Compound & Space group & System & Method & Result \\
\hline
Rb6GaP2 & Ibam & wavelength: 555, thickness: 200 & r2SCAN & least plasma energy over polarisations 0.88 eV; ratio of the second-greatest to the greatest of the three principal plasma energies 0.44; width of the clear window above the lowest plasmon 0.00 eV; reflectance at 555 nm 11 %; plasmonic quality −ε1/ε2 at 555 nm 0.00; lightness L* 40 \\
W6O15N & Cm & - & r2SCAN & least plasma energy over polarisations 0.99 eV; ratio of the second-greatest to the greatest of the three principal plasma energies 0.74; share of sunlight that a flat surface absorbs 57 %; transmittance of daylight through a film 200 nm thick 11 %; plasmonic quality −ε1/ε2 at 555 nm 0.00; reflectance at 555 nm 23 % \\
CuZnS2 & P3m1 & - & r2SCAN & least plasma energy over polarisations 2.75 eV; ratio of the second-greatest to the greatest of the three principal plasma energies 1; share of sunlight that a flat surface absorbs 55 %; transmittance of daylight through a film 10 nm thick 91 %; plasmonic quality −ε1/ε2 at 633 nm 0.00; reflectance at 633 nm 11 % \\
Ca2 Na7 Pd1 & P4/nmm, No. 129 & - & r2SCAN & least plasma energy over polarisations 4.33 eV; ratio of the second-greatest to the greatest of the three principal plasma energies 1; share of sunlight that a flat surface absorbs 12 %; transmittance of daylight through a film 10 nm thick 75 %; plasmonic quality −ε1/ε2 at 633 nm 5.93; reflectance at 633 nm 90 % \\
In7 S7 Se2 & P3m1, No. 156 & - & r²SCAN+rVV10 & least plasma energy over polarisations 0.32 eV; ratio of the second-greatest to the greatest of the three principal plasma energies 1; share of sunlight that a flat surface absorbs 73 %; transmittance of daylight through a film 200 nm thick 23 %; plasmonic quality −ε1/ε2 at 555 nm 0.00; reflectance at 555 nm 22 % \\
Ag6 Al4 Ge2 O12 Sr1 & Cm, No. 8 & - & r2SCAN & least plasma energy over polarisations 0.32 eV; ratio of the second-greatest to the greatest of the three principal plasma energies 1; share of sunlight that a flat surface absorbs 54 %; transmittance of daylight through a film 10 nm thick 88 %; plasmonic quality −ε1/ε2 at 633 nm 0.00; reflectance at 633 nm 44 % \\
NbTeS4 & P21/c & - & r2SCAN & least plasma energy over polarisations 0.21 eV; ratio of the second-greatest to the greatest of the three principal plasma energies 0.70; share of sunlight that a flat surface absorbs 59 %; transmittance of daylight through a film 10 nm thick 72 %; plasmonic quality −ε1/ε2 at 633 nm 0.00; reflectance at 633 nm 39 % \\
Sc4TaN5 & I4/m & - & r2SCAN & least plasma energy over polarisations 4.73 eV; ratio of the second-greatest to the greatest of the three principal plasma energies 0.79; share of sunlight that a flat surface absorbs 42 %; transmittance of daylight through a film 200 nm thick 8 %; plasmonic quality −ε1/ε2 at 555 nm 0.00; reflectance at 555 nm 7 % \\
La1 O3 Sr2 & P3̄m1, No. 164 & - & r²SCAN+rVV10 & least plasma energy over polarisations 1.06 eV; ratio of the second-greatest to the greatest of the three principal plasma energies 1; share of sunlight that a flat surface absorbs 57 %; transmittance of daylight through a film 10 nm thick 89 %; plasmonic quality −ε1/ε2 at 633 nm 0.84; reflectance at 633 nm 45 % \\
Tm5S7 & C2/m & - & r²SCAN+rVV10 & least plasma energy over polarisations 2.02 eV; ratio of the second-greatest to the greatest of the three principal plasma energies 0.71; share of sunlight that a flat surface absorbs 77 %; transmittance of daylight through a film 10 nm thick 92 %; plasmonic quality −ε1/ε2 at 1064 nm 0.00; reflectance at 1064 nm 30 % \\
La4Al3I6 & P-31m & wavelength: 555, thickness: 200 & r2SCAN & least plasma energy over polarisations 0.02 eV; ratio of the second-greatest to the greatest of the three principal plasma energies 1; reflectance at 555 nm 20 %; plasmonic quality −ε1/ε2 at 555 nm 0.00; lightness L* 53; redness a* 9 \\
Pd2Cu5Be5 & P4/nmm & wavelength: 532, thickness: 10 & PBEsol & least plasma energy over polarisations 7.30 eV; ratio of the second-greatest to the greatest of the three principal plasma energies 1; reflectance at 532 nm 75 %; plasmonic quality −ε1/ε2 at 532 nm 1.85; lightness L* 91; redness a* 1 \\